a mean-field microkinetic model on r²SCAN+rVV10//rev-vdW-DF2 (worse than guessing on published processes) predicts that thermal ALD of Ru on Ru(0001) from Ru(Me-amd)2(CO)2, then O2, then H2 (doses: 10 Pa for 2 s then 100 Pa for 10 s then 100 Pa for 10 s, with 5 s purges, Me-amd: N,N'-dimethylacetamidinate) (remark: this model missed its lab check; the model has no sink for the precursor's carbon, so any that stays limits growth; self-limited growth) has a net Ru growth per cycle (300 °C) of 3.2 atoms/nm² and a net Ru growth per cycle (400 °C) of 3.0 atoms/nm².